Within HSE06@PBE, the (10-10) surface of 4H-SiC [P63mc] (10.7 Å film, hydrogen-capped) is found to have a theoretical direct band gap of 3.569 eV. Measurements on bulk SiC (cubic, F-43m) find a smallest direct gap of 6.0 eV (300 K).

Within PET-MAD-S 1.6+D3(BJ) (machine-learned potential), zinc-blende GaP [F-43m] is found to have a longitudinal acoustic velocity (polycrystalline average) of 5.941 km s⁻¹, a transverse wave speed cT in a polycrystalline solid of 3.466 km s⁻¹ and a Debye temperature derived from elastic moduli of 422.2 K. In experiments on it, the longitudinal speed of sound is 6.33 km/s, the transverse speed of sound is 3.75 km/s and the Debye temperature is 445 K (zincblende).